{"formula": "ferroelectric orthorhombic HfO2", "case": "F(i) defect", "xc": "HSE", "transition level above valence band (+1/-1) [eV]": 1.73, "transition level below conduction band (+1/-1) [eV]": 4.35}
{"formula": "tungstenite (WS2)", "sg": "P63/mmc", "case": "Cl(i) defect", "xc": "HSE", "transition level above valence band (+1/-1) [eV]": 0.45, "transition level below conduction band (+1/-1) [eV]": 1.13}
{"formula": "CsK2Sb", "sg": "Fm-3m", "case": "self-trapped electron", "xc": "r2SCAN+rVV10", "remark": "no self-trapped carrier was found", "trapping energy [eV]": 0.00}
{"formula": "C18H20N4NiO6", "sg": "P-1", "case": "(1-10) slab, top layer H (out of H2O), then H, half a plane of C, C, H (out of CH), C, H, C (out of CH), H, half a plane of C, CO, H, HO (out of H2O) and N", "xc": "r2SCAN+rVV10", "tensile surface stress averaged over directions [N/m]": 0.1}